{"compound": "IrCu2", "space_group": "C2/m", "method": "r2SCAN meta-GGA", "bulk modulus B_0 [GPa]": 213}
{"compound": "MgCd2S3", "space_group": "#36", "method": "r2SCAN meta-GGA", "bulk modulus B_0 [GPa]": 60}